When a Zn atom (bonded to 4 O; 3.46 Å from the defect) at an O vacancy holding two H (charge 0; as two H on metals; the missing O was bonded to 1 In, 1 Ga and 2 Zn; nearest metals In at 1.9 Å, Ga at 2.0 Å, Zn at 2.1 Å, Zn at 2.2 Å and Zn at 3.6 Å) in amorphous In-Ga-Zn-O (In:Ga:Zn = 2:1:1) is calculated with LAK on r²SCAN geometries (remark: such values missed their lab check; a learned potential made the glass), the C_Q(⁶⁷Zn) is 24.5 MHz. We ran LAK on C15b ZrCu5 (after r2SCAN structural relaxation) and found that its Fermi velocity averaged over the Fermi surface is 3.88 ×10⁵ m/s. When the reaction Si-N + NH3 → Si-NH2 + H-N of one molecule with one Si-N bond in a-Si4O5N2 (at one 1.76 Å bond picked as typical, with the attacked Si bonded to 3 O and 1 N, and the leaving N to 3 Si at angles of 111° and 119° to the bond, in the product) is calculated with r²SCAN+rVV10 (remark: a learned potential made the glass), the separation between the Si under attack and the departing N is 3.59 angstrom, the d(Si–N) between the attacked atom and the N from the molecule is 1.70 angstrom, the separation of the migrating hydrogen from the molecule-derived nitrogen is 2.90 angstrom and the interatomic distance between the departing N and the migrating H is 1.02 angstrom. We ran ωB97M-V//ωB97X-D3(BJ) on the reactant complex of the gas-phase protolysis MoH2Cp2 + HI → MoH2CpI + CpH (calculated as a singlet) (remark: not checked against measurements) and found that its H(298 K) − ΣH(free reactants, 298 K) is -27.7 kJ/mol. We ran PBE0-D3(BJ) on r²SCAN+rVV10 geometries on the reaction Si-CH3 + HF → Si-F + CH4 of one molecule with one Si-CH3 bond in amorphous SiC:H with a hydrogen content of 42 at.% (simulation cell Si40C44H60) (at one representative 1.88 Å Si–C bond, attacked Si coordinated by 1 H and 3 C, leaving C by 3 H and 1 Si at 109°, 111° and 115° to that bond) (remark: not checked against measurements; the glass is a bond-switching model) and found that its E(pre-reaction complex) − E(empty glass) − E(free molecule) is 0.23 eV. When an oxygen divacancy (VO–VO) in baddeleyite-type HfO2 (charge +1, spin 1/2, on the O site with 4 Hf at a mean 2.20 Å and the O site with 3 Hf at a mean 2.08 Å, about C1 symmetry, nucleus: Hf with 6 O at 2.04 to 2.22 Å, 6.28 Å from the atom with the most spin) is calculated with DD-PBE0 on HSE06 geometries, the site spin magnetisation (Voronoi-cell integration) is 0.089 electrons. We ran rev-vdW-DF2 on r²SCAN+rVV10 geometries on single Cs atom on suspended single-layer 1H-WS2 with one V_S in the top face (remark: the same calculation in r2SCAN+rVV10 missed its lab check) and found that its binding energy at the most stable site, relative to the free atom (positive = bound) is 2.56 eV, its saddle-point energy for permeation relative to the free atom is 10.49 eV, its relative energy of the deepest site (zero: adatom on pristine sheet) is -1.18 eV and its energy of the penetration transition state referenced to the adatom on the pristine sheet is 11.87 eV. When polar o-ZrO2 with 6.25% of the cations replaced by Gd and 1.56% of the O sites left vacant as compensation ((001) film, 0% biaxial strain, Zr30Gd2O63 SQS cell, homogeneous polarization switching via the tetragonal phase) is calculated with HSE06 on r²SCAN+rVV10 geometries (remark: 4f levels left out), the theoretical VBM–CBM gap (at the transition state) is 5.29 eV. We ran optB88-vdW//rev-vdW-DF2 on the reaction Ru(CH2)Cp(CO)2* → RuCp(CO)2* + CH2* on Ru(0001) (remark: this method puts whole depositions too far uphill) and found that its energy of reaction with all species adsorbed separately is -0.72 eV. When a vacancy of Mo in 2H-MoS2 (P63/mmc) (net spin 1 μB at charge -1 and 0 μB at charge -2) is calculated with DFT (r2SCAN) (remark: the spin is unsure; an unsure charge correction), the mass-weighted atomic displacement between the relaxed -1 and -2 charge states is 1.08 amu^½ Å and the max. atomic displacement, -1/-2 is 0.04 angstrom. When Si–O hydrolysis of SiGe oxide by liquid water (cluster model: SiF3-OGe(OH)3) (neat H₂O, associative path, 3 added explicit H₂O) is calculated with ωB97M-V/SMD//B3LYP-D4 (remark: this method missed its lab check; the change with temperature is unreliable), the Δ‡G at 80 °C (greatest increase from the reactants or any preceding local minimum) is 37.3 kJ/mol, the log10(k_Eyring/s⁻¹) per bond at 80 °C in pure water is 7.4, the Δ‡G at 160 °C (greatest increase from the reactants or any preceding local minimum) is 52.8 kJ/mol and the log10(k_Eyring/s⁻¹) per bond at 160 °C in pure water is 6.6. We ran DD-PBE0 on HSE06 geometries on N at the O position paired with Al at the Zn position (NO–AlZn) in InGaZnO4 (#10) (Ga and Zn ordered in rows, charge +1, spin 1/2, on the O site with 2 Ga and 2 Zn at a mean 2.03 Å, about Cs symmetry, nucleus: O with 2 Ga at 1.89 to 2.17 Å and 2 Zn at 1.96 to 1.99 Å, 2.81 Å from the atom with the most spin, mean of 2 alike) and found that its ¹⁷O hyperfine coupling (A_xx + A_yy + A_zz)/3 is -11.0 MHz, its ¹⁷O anisotropic HFCC A_aniso (A∥ = A_iso + 2A_aniso) is -5.18 MHz and its site spin magnetisation (Voronoi-cell integration) is 0.027 electrons. When an isolated pair of neutral Li and Br atoms (lowest electronic state found, head-on collision, by centre-of-mass energy) is calculated with scalar-relativistic Hartree-Fock (remark: not checked against measurements), the minimum interatomic separation R_min in a collision at 1000 eV is 0.2851 angstrom and the minimum interatomic separation R_min in a collision at 3000 eV is 0.1679 angstrom. When an added Cu atom in a-GeSe (charge state +1, averaged over the lowest-energy site in each cell) is calculated with DFT (r2SCAN) (remark: this method missed its lab check; a learned potential made the glass), the NN distance around Cu is 2.34 angstrom. When an interstitial Ni atom (Ni_{i}) in diamond-cubic Ge (#227) (neutral, defect concentration 1 × 10²⁰ cm⁻³) is calculated with r²SCAN + T-matrix and Boltzmann transport (remark: this method missed its lab check; rough, as an atom is too loosely held to be harmonic), the lattice thermal conductivity at 300 K with a boundary scattering length of 20 nm is 6.80 W/(m K), the lattice thermal conductivity at 300 K with a boundary scattering length of 100 nm is 13.1 W/(m K) and the lattice thermal conductivity at 300 K with a boundary scattering length of 1000 nm is 22.7 W/(m K). When the gas-phase dissociation SiCl3(OH)⁻ → SiCl2(OH)⁻ + Cl is calculated with ωB97M-V//ωB97X-D3(BJ) (remark: not checked against measurements), the dissociation energy at 0 K is 2.59 eV.